Calculated properties

Formula, Case, Method, Remark, Initial-state In 1s binding-energy shift (relative to its element's mean in the defect-free film) [eV], Initial-state In 1s binding-energy shift (relative to the same atom without the defect) [eV]
amorphous InGaZnO4 (cooled at 270 K/ps), "In atom (bonded to 5 O; to 6 O without the defect; 3.61 Å from the defect) at an O vacancy holding two H (charge 0; as two H on metals; the missing O was bonded to 2 In and 2 Zn; nearest metals Zn at 1.8 Å, Zn at 2.0 Å, In at 2.2 Å, Ga at 3.4 Å and Ga at 3.5 Å)", DFT (r2SCAN), not checked against measurements; a learned potential made the glass; includes a lasting rearrangement of the glass; with the core hole its sign may differ, 0.16, 0.53